- Mn(BF$_4$)$_2$ (space group Pnma): r2SCAN+U ρ 3.01 g cm⁻³, decomposition energy (negative if stable) -44 meV atom⁻¹